Simulation summary

crystal, symmetry, method, result
CoNi4Be5, No. 166, r2SCAN meta-GGA, enthalpy of formation -0.43 eV/atom
La5Al3Ge3O18(01-1) slab, No. 2, r2SCAN meta-GGA, surface energy γ 1.43 J m⁻²
Li4(BH4)(NH2)3(110) slab, No. 199, r2SCAN meta-GGA, surface energy γ 0.31 J m⁻²
Be2V2O7, No. 2, r2SCAN+rVV10, enthalpy of formation -2.62 eV/atom